## Hf$_{2}$Pd$_{2}$LiAg (Amm2)
LDA (VWN) results
D(E) averaged from about 0.2 eV below to about 0.2 eV above E$_{F}$: 0.397 states/eV per atom

## wurtzite-derived Zn$_{2}$PN$_{3}$, +1% uniaxial strain along [100]
DD-RSH-CAM results
calculated lowest direct bandgap: 5.735 eV

## Hf$_{2}$Nb$_{2}$CN (Cmmm), on the lattice of Hf2Zr2CN
r²SCAN+SOC results
calculated bandgap energy: 0.0 eV

## Zr$_{3}$S$_{5}$Te (P31m)
vdW-DF3-opt1 results
volume per atom: 24 Å^3/atom

## ordered Mg$_{0.2}$Zn$_{0.8}$Se$_{0.6}$Te$_{0.4}$ (R3m)
HISS results
m$_{e}$*: 0.16 m₀

## Y$_{2}$RuNi (P4/mmm)
DFT-PBEsol results
volume per atom: 19 Å^3/atom

## TiPt$_{2}$S$_{2}$Se$_{4}$ (P3m1)
r²SCAN+D3(BJ) results
volume per atom: 21 Å^3/atom

## Si2Ge3C (Imm2), at 10 GPa
hybrid DFT (HSE06) results
frequency of the lowest Γ-point optical mode (negative values denote imaginary frequencies): 87.62 cm-1

## molybdenum mononitride (P6$_{3}$/mmc), +2.4% biaxial strain in the (11-20) plane, other dimensions held
SevenNet-0 (machine-learned potential) results
energy relative to the unstrained structure: 29.30 meV/atom
average of the two in-plane principal stresses (tension taken as positive): 18.29 GPa

## Sc$_{3}$S$_{2}$ (R$\bar{3}$m)
DFT (LDA) results
frequency of the lowest Γ-point optical mode (negative values denote imaginary frequencies): 137.0 cm-1

## IrPtNiSi$_{3}$ (R3m)
hybrid DFT (HSE06) results
remark: without LO-TO splitting
highest phonon wavenumber at q = 0 (without LO–TO splitting): 438 cm-1

## Sr$_{4}$Bi$_{2}$O (I4/mmm), on the lattice of Ca4Bi2O
DFT (LDA) results
calculated lowest direct bandgap: 0.491 eV